Simulation summary

Q: What does LAK on r²SCAN geometries give for an O atom (bonded to 1 In and 3 Zn; 3.97 Å from the defect) at an O vacancy holding two H (charge +2; as one H on metal and a hydroxyl; the missing O was bonded to 2 In and 2 Zn; nearest metals Zn at 1.8 Å, In at 2.4 Å, In at 2.4 Å, Zn at 2.8 Å and Zn at 3.6 Å) in amorphous In-Zn-O with In:Zn = 1:5 (remark: such values missed their lab check; a learned potential made the glass)?
A: The oxygen-17 quadrupolar coupling C_Q is 1.82 MHz.

Task: estimate the LAK on r²SCAN geometries result for an O atom (bonded to 2 In and 2 Zn; 3.98 Å from the defect) at an O vacancy holding one H (charge -1; as H on metal; the missing O was bonded to 1 In, 2 Ga and 1 Zn; nearest metals In at 1.6 Å, Ga at 2.0 Å, Ga at 2.1 Å, Zn at 2.7 Å and Ga at 3.5 Å) in In-Ga-Zn oxide (amorphous, 2:3:1 metal atomic ratio) (remark: such values missed their lab check; a learned potential made the glass; it may ionize in a larger cell; metals trap two of the electrons, and in HSE06 such forms are almost never as stable as charge +1).
Answer: oxygen-17 quadrupolar coupling C_Q 1.14 MHz

Task: estimate the r²SCAN with semicore states result for an O atom (bonded to 4 In at 2.19 to 2.34 Å) in amorphous In-Zn-O with In:Zn = 5:1 (quenched, defect-free, sample ID 4) (remark: such values missed their lab check; a learned potential made the glass).
Answer: oxygen-17 quadrupolar coupling C_Q 2.08 MHz

Q: What does LAK on r²SCAN geometries give for an O atom (bonded to 3 In and 1 Zn at 2.01 to 2.19 Å) in amorphous In-Zn oxide (In:Zn = 2:1) (defect-free, quenched sample 4) (remark: such values missed their lab check; a learned potential made the glass)?
A: The oxygen-17 quadrupolar coupling C_Q is 1.22 MHz.

Task: estimate the HSE06 on r²SCAN geometries result for an O atom (bonded to 4 In; 3.84 Å from the defect) at an O vacancy holding one H (charge -1; as H on metal; the missing O was bonded to 2 In and 1 Ga; nearest metals In at 1.6 Å, In at 2.1 Å, Ga at 2.4 Å, Zn at 3.6 Å and In at 3.9 Å) in In-Ga-Zn oxide (amorphous, 10:1:1 metal atomic ratio) (remark: such values missed their lab check; a learned potential made the glass; it may ionize in a larger cell; metals trap two of the electrons, and in HSE06 such forms are almost never as stable as charge +1).
Answer: oxygen-17 quadrupolar coupling C_Q 2.03 MHz

Task: estimate the LAK on r²SCAN geometries result for an O atom (bonded to 2 In and 2 Ga at 1.88 to 2.21 Å) in amorphous In-Ga-O with In:Ga = 2:1 (quenched, defect-free, sample ID 3) (remark: such values missed their lab check; a learned potential made the glass).
Answer: oxygen-17 quadrupolar coupling C_Q -2.40 MHz

Task: estimate the DFT (r2SCAN) result for an O atom (bonded to 3 In and 1 Ga; 3.50 Å from the defect) at interstitial H (charge -1; as a hydroxyl; nearest metals Zn at 2.6 Å, In at 2.7 Å, Ga at 2.8 Å, In at 2.9 Å and In at 2.9 Å) in In-Ga-Zn oxide (amorphous, 5:1:6 metal atomic ratio) (remark: such values missed their lab check; a learned potential made the glass; it may ionize in a larger cell; metals trap two of the electrons, and in HSE06 such forms are almost never as stable as charge +1).
Answer: oxygen-17 quadrupolar coupling C_Q 3.57 MHz and electric field gradient asymmetry parameter 0.63

Q: What does LAK on r²SCAN geometries give for an O atom (bonded to 2 Ga and 1 Zn at 1.87 to 2.00 Å) in amorphous Ga-Zn-O with Ga:Zn = 2:1 (quenched, defect-free, sample ID 5) (remark: such values missed their lab check; a learned potential made the glass)?
A: The oxygen-17 quadrupolar coupling C_Q is 2.73 MHz.

Q: What does LAK on r²SCAN geometries give for an O atom (neighbours In at 2.06 Å (which has 5 O), In at 2.06 Å (5 O), In at 2.11 Å (6 O); 2.77 Å from the defect) at an O vacancy (charge 0; the missing O was bonded to 3 In and 1 Ga; nearest metals Ga at 1.5 Å, In at 2.0 Å, In at 2.4 Å, In at 2.5 Å and Ga at 3.5 Å) in amorphous In-Ga-O with In:Ga = 1:1 (remark: such values missed their lab check; a learned potential made the glass)?
A: The oxygen-17 quadrupolar coupling C_Q is 5.44 MHz and the electric field gradient asymmetry parameter is 0.33.

Task: estimate the LAK on r²SCAN geometries result for an O atom (bonded to 3 Ga; to 1 In and 2 Ga without the defect; 3.47 Å from the defect) at interstitial H (charge +1; as a hydroxyl; nearest metals Ga at 2.3 Å, Ga at 2.7 Å, In at 2.7 Å, Ga at 2.8 Å and Ga at 2.9 Å) in amorphous In-Ga-O with In:Ga = 1:2 (remark: such values missed their lab check; a learned potential made the glass; includes a lasting rearrangement of the glass).
Answer: oxygen-17 quadrupolar coupling C_Q 4.34 MHz

Q: What does HSE06 on r²SCAN geometries give for an O atom (bonded to 1 Ga and 2 Zn; 3.01 Å from the defect) at an O vacancy (charge +2; the missing O was bonded to 2 In and 2 Zn; nearest metals Zn at 1.8 Å, In at 2.3 Å, In at 2.3 Å, Zn at 2.8 Å and Ga at 3.3 Å) in In-Ga-Zn oxide (amorphous, 1:1:2 metal atomic ratio) (remark: such values missed their lab check; a learned potential made the glass; the sign means little, as η is near 1)?
A: The oxygen-17 quadrupolar coupling C_Q is 3.67 MHz.

Q: What does r²SCAN with semicore states give for an O atom (bonded to 2 Ga and 1 Zn at 1.78 to 2.22 Å) in In-Ga-Zn oxide (amorphous, 1:4:1 metal atomic ratio) (quenched, defect-free, sample ID 5) (remark: such values missed their lab check; a learned potential made the glass)?
A: The oxygen-17 quadrupolar coupling C_Q is 5.16 MHz.

Q: What does r²SCAN with semicore states give for an O atom (bonded to 3 Ga at 1.84 to 2.08 Å) in amorphous Ga-Zn-O with Ga:Zn = 1:2 (quenched, defect-free, sample ID 5) (remark: such values missed their lab check; a learned potential made the glass)?
A: The oxygen-17 quadrupolar coupling C_Q is 4.84 MHz.

Task: estimate the HSE06 on r²SCAN geometries result for an O atom (bonded to 2 Ga and 1 Zn; 3.34 Å from the defect) at an O vacancy (charge 0; the missing O was bonded to 2 In and 1 Ga; nearest metals Zn at 1.5 Å, Ga at 1.8 Å, In at 2.2 Å, In at 2.4 Å and In at 3.7 Å) in In-Ga-Zn oxide (amorphous, 1:2:1 metal atomic ratio) (remark: such values missed their lab check; a learned potential made the glass).
Answer: oxygen-17 quadrupolar coupling C_Q 5.11 MHz

Task: estimate the LAK on r²SCAN geometries result for an O atom (bonded to 2 In and 1 Ga at 1.91 to 2.12 Å) in amorphous In-Ga-Zn oxide (In:Ga:Zn = 3:2:1) (defect-free, quenched sample 3) (remark: such values missed their lab check; a learned potential made the glass).
Answer: oxygen-17 quadrupolar coupling C_Q 3.00 MHz

Q: What does DFT (r2SCAN) give for an O atom (bonded to 3 In and 1 Zn; 3.31 Å from the defect) at an O vacancy holding two H (charge 0; as two H on metals; the missing O was bonded to 2 In and 2 Zn; nearest metals Zn at 2.0 Å, In at 2.1 Å, Zn at 2.5 Å, In at 2.7 Å and In at 3.4 Å) in amorphous In-Zn-O with In:Zn = 1:1 (remark: such values missed their lab check; a learned potential made the glass; the structure isn't a minimum in HSE06)?
A: The oxygen-17 quadrupolar coupling C_Q is -2.04 MHz and the electric field gradient asymmetry parameter is 0.78.